According to DFT-LDA, Cs4SnPb3Br12 [I4/m, #87] (remark: doubtful: it includes the strain energy of another functional's geometry) has a mixing enthalpy with respect to P4/mbm CsPbBr3 and P4/mbm CsSnBr3 of 0.629 meV/atom.
According to DFT-LDA, Cs2SnPbBr6 [P4/m, #83] (remark: doubtful: it includes the strain energy of another functional's geometry) has a mixing enthalpy with respect to P4/mbm CsPbBr3 and P4/mbm CsSnBr3 of 0.900 meV/atom.